Computed values

Formula; System; Functional; Remark; σ_ion (total, electron impact, 8 eV) [Å²]; σ_ion (total, electron impact, 10 eV) [Å²]; σ_ion (total, electron impact, 12 eV) [Å²]; σ_ion (total, electron impact, 15 eV) [Å²]; σ_ion (total, electron impact, 20 eV) [Å²]; σ_ion (total, electron impact, 30 eV) [Å²]
gaseous Ni(MeCp); name: (methylcyclopentadienyl)nickel; binary-encounter-Bethe (BEB) theory on Hartree-Fock orbitals with an ωB97M-V threshold; "not checked against measurements; Hartree-Fock's electronic state may differ from DFT's"; 0.385; 1.29; 2.14; 3.61; 6.73; 11.5
gaseous Zr(NH2)2; name: diamidozirconium; binary-encounter-Bethe (BEB) theory on Hartree-Fock orbitals with an ωB97M-V threshold; "not checked against measurements; its ionization threshold is unsure; Hartree-Fock's electronic state may differ from DFT's; a ground state's spin is unsure; spin-contaminated"; 0.797; 1.69; 2.65; 4.07; 6.23; 8.83